Computed values

With DFT-HSE06, we obtain for Ga6La4O15 (Ima2, No. 46) a theoretical least direct gap of 4.76 eV, a density of 5.95 g/cm³ and an energy above competing phases of 8 meV/atom.
Calculations on substitutional Mn on the Sb site in ordered Sb2Se2.625S0.375 (P-1, No. 2) with the study of a defect (r²SCAN+rVV10, against HSE06's band edges) yield a defect's formation energy in mid-gap, under the growth that favours it of 0.49 eV.
With DFT-r2SCAN, we obtain for ZrSc5N4 (Cm, No. 8) an energy of formation of -1.72 eV/atom.
With r²SCAN+rVV10, we obtain for IrY4Te3 (Cmmm, No. 65) an elongation of the equilibrium shape of 1.06, a flatness of the equilibrium shape of 1.003, a share of the equilibrium shape on its main form of face of 54 %, a mean surface energy of the equilibrium shape of 0.77 J/m², a formation energy of a 5 nm particle of -1.217 eV per atom and a sphericity of the equilibrium shape of 0.87.
With r²SCAN+rVV10, we obtain for Sc6In2N (Fm-3m) an elongation of the equilibrium shape of 1, a flatness of the equilibrium shape of 1, a mean surface energy of the equilibrium shape of 1.371 J/m², a formation energy of a 5 nm particle of -0.630 eV per atom and a sphericity of the equilibrium shape of 0.92.
With DFT-HSE06, we obtain for Al4C2SeS (P2_1, No. 4) a theoretical band gap of 3.34 eV.
With DFT-r2SCAN, we obtain for cubic magnesium hexafluorozirconate a net moment of 0.00 μB/atom.
With DFT-r2SCAN, we obtain for Er2Dy3S6 (C2/m, No. 12) a bulk modulus of 83 GPa.
With r²SCAN, against HSE06's band edges, we obtain for the N interstitial in SnBi12O20 (I23, No. 197) a defect's donor level, below the conduction-band bottom of 1.66 eV, a defect's acceptor level, above the valence-band top of 2.05 eV and a defect's deepest level, from the nearer band edge of 1.66 eV.
With BEEF-vdW, we obtain for Cu3Ni (Pm-3m, No. 221) a density of 8.64 g/cm³, an energy above competing phases of 18 meV/atom and a states at Fermi level of 0.51 per eV per atom.
Calculations on Au3Pd (I4/mmm, No. 139) with DFT-r2SCAN yield a volume of 16.8 Å³/atom.
With r²SCAN+rVV10, we obtain for ordered Sn0.25Ge0.75 (P-4m2, No. 115) an energy of formation of 0.05 eV/atom.
With DFT-r2SCAN, we obtain for MnV6Si (Pm-3, No. 200) a density of 6.29 g/cm³, an energy above competing phases of 30 meV/atom, a cohesive energy of 4.78 eV/atom and a states at Fermi level of 0.68 per eV per atom.
Calculations on a neutral missing Zn atom in Zn3Te2Se (Cc, No. 9) with r²SCAN+rVV10 yield a change of the net moment by a vacancy of 0.00 μB.
With r²SCAN+rVV10, we obtain for In5P3Te3 (Pmm2) a volume of 29.9 Å³/atom.
With DFT-HSE06, we obtain for BaSiSe3 (C2/m) a theoretical least direct gap of 3.11 eV.
With a fit to the RPA's screening (on r²SCAN's bands), we obtain for ordered Mg0.5Zn0.5O (Pna2_1, No. 33) an inverse range of the screening of 1.36 Å⁻¹.
With r²SCAN+rVV10, we obtain for BaAs2P (C2/m, No. 12) a theoretical band gap of 0.61 eV.
With DFT-r2SCAN, we obtain for MnP-type ruthenium arsenide an elongation of the equilibrium shape of 1.07, a flatness of the equilibrium shape of 1.08, a share of the equilibrium shape on its main form of face of 23 %, a mean surface energy of the equilibrium shape of 1.197 J/m², a formation energy of a 5 nm particle of -0.161 eV per atom and a sphericity of the equilibrium shape of 0.94.
Calculations on Ca3V2O8 (C2/m) with DFT-HSE06 yield an energy of formation of -2.91 eV/atom. Measurements on Ca3V2O8 (R3c) find a formation enthalpy of -3782.5 kJ/mol (298 K).
With r²SCAN+rVV10, we obtain for TiAg2Tl2S4 (P4_2/mcm, No. 132) a density of 5.98 g/cm³, an energy above competing phases of -14 meV/atom and a cohesive energy of 3.86 eV/atom.
Calculations on Zr4HfN4 (C2/m, No. 12) with DFT-r2SCAN yield a net moment of 0.00 μB/atom.
With DFT-HSE06, we obtain for Sr9Ge5 (P6_3/m, No. 176) a theoretical band gap of 0.35 eV.
Calculations on ZnBaAsF (P4/nmm, No. 129) with DFT-HSE06 yield an energy of formation of -2.04 eV/atom.